Simulation summary

Co<sub>3</sub>Ir in Pmm2 / r2SCAN / saturation magnetisation μ_0M_s: 1.50 T / spin polarization ratio at the Fermi level: -36 %
CaRhSb2 in R3m / r2SCAN+rVV10 / imaginary part of the interband dielectric function at 0.5 eV: 22 / imaginary part of the interband dielectric function at 0.75 eV: 14 / imaginary part of the interband dielectric function at 1 eV: 16 / imaginary part of the interband dielectric function at 1.25 eV: 20 / imaginary part of the interband dielectric function at 1.5 eV: 23 / imaginary part of the interband dielectric function at 2 eV: 14
Rb<sub>3</sub>YCl<sub>6</sub> in C2/c / r2SCAN+rVV10 / m*<sub>h</sub>,∥c: 3.2 mₑ / m<sub>h</sub>* along b: 12 mₑ
Y3Ni4Ge2Si2 in Immm / r2SCAN / average Bader volume of Y: 14.3 Å³ / average Bader volume of Ni: 14.4 Å³ / average Bader volume of Ge: 22.8 Å³ / average Bader volume of Si: 16.3 Å³
CrRh3Ga2 in P-3m1 / r2SCAN / bulk resistivity times mean free path along the axis where the product is largest: 34.6 ×10⁻¹⁶ Ω m²
Mn3ZnGa2 in P4/mmm / r2SCAN / shear modulus: 55.8 GPa / Young's modulus of elasticity: 139 GPa / Poisson coefficient: 0.24 / density ρ: 7.26 g/cm3 / bulk modulus of elasticity: 90.0 GPa / universal anisotropy factor A<sub>U</sub>: 1.5
Ho<sub>3</sub>Cu<sub>4</sub>Sn<sub>4</sub> in Immm, 119Sn Mössbauer spectrum / r2SCAN / ⟨δ⟩ relative to CaSnO<sub>3</sub> or SnO<sub>2</sub>: 1.66 mm/s
zinc metagermanate in Pmma / r2SCAN / nearest-neighbour Ge–O distance: 1.73 Å / nearest-neighbour Zn–O distance: 1.98 Å
Rh<sub>2</sub>In<sub>2</sub>Ga in Immm / r2SCAN / imaginary part of the interband dielectric function at 3 eV: 9.8 / imaginary part of the interband dielectric function at 5 eV: 12
Y2NiPt in Amm2 / r2SCAN / imaginary part of the interband dielectric function at 3 eV: 9.9 / imaginary part of the interband dielectric function at 5 eV: 6.7
BaAl<sub>11</sub> in I4<sub>1</sub>/amd / r2SCAN / reflectivity (450 nm): 82 % / reflectivity (550 nm): 83 % / reflectivity (633 nm): 84 % / reflectivity (650 nm): 84 %
SBr<sub>3</sub>Cl in Pmn2<sub>1</sub> / r2SCAN+rVV10 / principal EFG component V<sub>zz</sub> at the S site: 18.0 ×10²¹ V/m² / (V<sub>xx</sub> − V<sub>yy</sub>)/V<sub>zz</sub> at the S site: 0.88 / magnitude of C<sub>Q</sub>(S): 30.2 MHz / highest nuclear quadrupole resonance frequency of sulfur: 16.9 MHz / principal EFG component V<sub>zz</sub> at the Cl site: 39.6 ×10²¹ V/m² / (V<sub>xx</sub> − V<sub>yy</sub>)/V<sub>zz</sub> at the Cl site: 0.06
Ti2WRh in P4/mmm / r2SCAN / formation energy: -0.48 eV/atom
Sm<sub>2</sub>ReC<sub>2</sub> in Pnma / r2SCAN / reflectivity (450 nm): 40 % / reflectivity (550 nm): 43 % / reflectivity (633 nm): 43 % / reflectivity (650 nm): 43 %
orthorhombic copper germanate in Pmma / r2SCAN+U+rVV10 / average Cu Bader charge: 1.27 e / average Ge Bader charge: 2.47 e / average O Bader charge: -1.25 e
CaMgGa2Al2 in P-3m1 / r2SCAN / number of electrons in occupied 4s states per Ga atom: 1.2 / E<sub>F</sub>-referenced center of mass of the occupied Ga 4s partial DOS: -6.52 eV / number of electrons in occupied 4p states per Ga atom: 2.7 / E<sub>F</sub>-referenced center of mass of the occupied Ga 4p partial DOS: -2.94 eV / number of electrons in occupied 3p states per Al atom: 2.4 / E<sub>F</sub>-referenced center of mass of the occupied Al 3p partial DOS: -3.43 eV
CsAgMgTe<sub>2</sub> in I-4m2 / HSE06 / theoretical energy gap: 2.56 eV
CsNbWO6 in Imma / r2SCAN / formation energy: -2.64 eV/atom
RhPd5Pt6 in Immm / r2SCAN / number of electrons in occupied 4d states per Rh atom: 8.1 / E<sub>F</sub>-referenced center of mass of the occupied Rh 4d partial DOS: -2.75 eV / number of electrons in occupied 4d states per Pd atom: 9.2 / E<sub>F</sub>-referenced center of mass of the occupied Pd 4d partial DOS: -2.87 eV / number of electrons in occupied 5d states per Pt atom: 8.9 / E<sub>F</sub>-referenced center of mass of the occupied Pt 5d partial DOS: -3.22 eV
Cu<sub>9</sub>O<sub>2</sub>(PO<sub>4</sub>)<sub>4</sub>(OH)<sub>2</sub> in P-1 / r2SCAN / nearest-neighbour H–O distance: 0.99 Å / nearest-neighbour P–O distance: 1.53 Å / nearest-neighbour Cu–O distance: 1.91 Å
BaZn<sub>3</sub>Sn<sub>3</sub> in R-3m / r2SCAN / plasma energy ħω_p: 2.25 eV / square root of the mean-square Fermi velocity: 3.81 ×10⁵ m/s / interconnect figure of merit ρλ: 40.5 ×10⁻¹⁶ Ω m² / lowest plasma frequency ω<sub>p</sub>: 1.40 eV / max. plasma freq.: 2.57 eV / resistivity scaling figure of merit ρλ for the best axis: 32.1 ×10⁻¹⁶ Ω m²
Ba8IrPt2Au in Cmmm / r2SCAN / number of electrons in occupied 5p states per Ba atom: 6.0 / E<sub>F</sub>-referenced center of mass of the occupied Ba 5p partial DOS: -14.08 eV / number of electrons in occupied 5d states per Ir atom: 8.9 / E<sub>F</sub>-referenced center of mass of the occupied Ir 5d partial DOS: -1.71 eV / number of electrons in occupied 5d states per Pt atom: 9.5 / E<sub>F</sub>-referenced center of mass of the occupied Pt 5d partial DOS: -2.82 eV
PaGeO<sub>4</sub>F in C2/m / r2SCAN / nearest-neighbour Ge–O distance: 1.72 Å / nearest-neighbour Pa–O distance: 2.09 Å / nearest-neighbour Pa–F distance: 2.31 Å
YAgS<sub>2</sub> in Pnma / r2SCAN / number of electrons in occupied 4d states per Ag atom: 9.8 / centroid of the occupied Ag 4d PDOS (E<sub>VBM</sub> = 0): -3.19 eV / number of electrons in occupied 4d states per Y atom: 1.7 / number of electrons in occupied 3p states per S atom: 4.9 / centroid of the occupied S 3p PDOS (E<sub>VBM</sub> = 0): -2.38 eV
K3LaEr2S6 in C2/m / HSE06 (remark: 4f levels left out) / theoretical energy gap: 3.34 eV
monoclinic ZnLi2GeS4 in Pc / r2SCAN with spin–orbit coupling / band gap E<sub>g</sub> including spin-orbit coupling (r2SCAN): 3.16 eV; vs lab value: band gap 3.49 eV (β, monoclinic)
ordered CaGa<sub>2.5</sub>Al<sub>1.5</sub> in P-4m2 / r2SCAN / real relative permittivity (n² − k²) at 633 nm: 4.6 / Im(ε) at 633 nm: 35
Cs3InP2 in P-1 / r2SCAN+rVV10 shifted to the HSE06 gap / theoretical absorption onset energy minus bandgap: 0.27 eV / energy at which direct absorption first reaches 10 per micrometre: 2.36 eV / absorption coefficient at 589 nm from direct transitions: 6.2 per μm / η<sub>max</sub> of an ideal 0.5 μm thick solar cell (direct transitions only): 26.3 %
BaAuZn in P63/mmc / r2SCAN / theoretical energy gap: 0.00 eV
VCr2Ir3 in Cmmm / r2SCAN / reflectivity (450 nm): 64 % / reflectivity (550 nm): 64 % / reflectivity (633 nm): 64 % / reflectivity (650 nm): 63 %
manganese bismuth selenide in Fd-3m / r2SCAN+rVV10 / energy above the convex hull: 51 meV/atom / cohesion energy: 3.29 eV/atom / density ρ: 6.52 g/cm3 / formation energy per atom including spin-orbit coupling: -0.444 eV/atom
Ba<sub>2</sub>GaBiSb in Pmmn / HSE06 / theoretical fundamental gap including spin–orbit effects: 0.00 eV